A Se dopant on a Te site in tetragonal Sc5SbTe4 (space group #87) (1 in every 12 substituted) was studied in DFT-r2SCAN, where its density of states within about 0.4 eV of the Fermi level equals 0.668 states/eV per atom.
monoclinic CsLiCdO2 (space group #12) was studied in BLYP, where its energy of formation equals -1.43 eV/atom.
Within PET-OMat-S (machine-learned potential), the (1 0 0) orthorhombic GeSe surface (space group #44) (11.3 Å thin film) is found to have a surface energy of 0.31 J/m2.
Within DFT-PBEsol, trigonal PdAl6Ge2 (space group #157) is found to have a density of states within about 0.4 eV of the Fermi level of 0.327 states/eV per atom.
A slab cut parallel to the (11-20) plane of GdB2 (thickness t ≈ 8 Å) was studied in HISS, where its theoretical band gap equals 0.00 eV.
rhombohedral ScZrPSe (space group #160) was studied in DFT-r2SCAN, where its energy of formation equals -1.66 eV/atom.
the (1 0 0) tetragonal CoPtCu surface (space group #107) (6.7 Å thin film) was studied in DFT-r2SCAN, where its theoretical band gap equals 0.00 eV.
CdSiP2 (space group I-42d) was studied in DD-r²SCANH, where its theoretical widest gap near the Fermi level equals 2.111 eV and its theoretical gap between filled and empty levels equals 2.111 eV. When it is measured, the band gap is 2.2 eV (chalcopyrite, 0 K).
An Ag dopant on a Ni site in tetragonal HfNiSi2 (space group #129) (1 in every 8 substituted) was studied in DFT-r2SCAN, where its density of states within about 0.4 eV of the Fermi level equals 0.558 states/eV per atom.
Within DFT-PBEsol, triclinic ordered Hf3.5Ti0.5Ru (space group #1) is found to have a density of states within about 0.4 eV of the Fermi level of 1.034 states/eV per atom and an energy of mixing from Ti4Ru and Hf4Ru in the I4/m structure of 11.29 meV/atom.
the (1 0 0) orthorhombic Au4Si surface (space group #20) (11.7 Å thin film) was studied in DFT-HSE06 (remark: doubtful: it includes the strain energy of another functional's geometry), where its surface energy equals 1.05 J/m2.
An Au dopant on an Al site (site 2 of 2) in D022 VAl3 (1 in every 27 substituted) was studied in DFT-r2SCAN, where its lattice constant a equals 3.741 Å, its lattice constant c equals 8.300 Å, its mean distance from the doped site to its 12 nearest neighbours equals 2.750 Å and its change in volume per atom equals 0.536 %.